Ga4As3N [P-43m], (110) surface; r2SCAN; surface energy 0.5 J/m2
BHO2(10-1) [P2_1, no. 4]; r2SCAN; surface energy 0.3 J/m2
Ga2Ge2Ir2OsZn(010) [Pnn2, no. 34]; r2SCAN; surface energy 1.9 J/m2
AlGaMgN4Si(100) [I-4, no. 82]; r2SCAN; surface energy 3.4 J/m2
AsGaGe8(010) [Imm2, no. 44]; r2SCAN; surface energy 1.0 J/m2
MnSe(0001) [P6_3mc, no. 186]; r2SCAN (remark: may be polar); surface energy 0.7 J/m2
B2N2Ti3(10-17) [R-3m, no. 166]; r2SCAN; surface energy 1.9 J/m2
GeTe(010) [Cmc2_1, no. 36]; r2SCAN+D4; surface energy 0.3 J/m2
Se3Te3(100) [Cm, no. 8]; r2SCAN+rVV10; surface energy 0.1 J/m2
Pb2TiO6 [P42/mnm], (210) surface; r2SCAN+U (remark: may be polar); surface energy 1.0 J/m2
alpha-La2O9W2(120); r2SCAN; surface energy 0.7 J/m2
Cu3Y2Zn14(0001) [R-3m, no. 166], differently terminated; r2SCAN; surface energy 1.4 J/m2
Ba3O9Tb4(100) [P2_1, no. 4], differently terminated; r2SCAN (remark: perhaps lowered by a distortion); surface energy 0.9 J/m2
HgLiRbTe2(111) [Pnma, no. 62]; r2SCAN+rVV10; surface energy 0.4 J/m2
InPb2Se4Tl(100) [C2/m, no. 12]; r2SCAN; surface energy 0.2 J/m2
Mo3Sb2Te3 [C2/m], (201) surface; r2SCAN+rVV10 (remark: perhaps lowered by a distortion); surface energy 0.2 J/m2
ZnTi3N2 [P63/mmc], (10-10) surface; r2SCAN; surface energy 1.7 J/m2
NbW2(105) [I4/mmm, no. 139]; r2SCAN; surface energy 3.4 J/m2
(C2H6)(CH4)(HCl)2(PBrF2) [P1, no. 1], (001) slab; r2SCAN+rVV10; surface energy 0.1 J/m2
KO8Re2Tl(011) [Pmn2_1, no. 31]; r2SCAN; surface energy 0.2 J/m2
BBeTa(10-12) [P6_3/mmc, no. 194]; r2SCAN; surface energy 3.4 J/m2
Hf5N4Zr(100) [C2/m, no. 12]; r2SCAN; surface energy 1.8 J/m2
MoS2Se2W(10-13) [P-6m2, no. 187]; r2SCAN+rVV10 (remark: may be polar); surface energy 1.2 J/m2
L12 In3Y(111); r2SCAN; surface energy 0.7 J/m2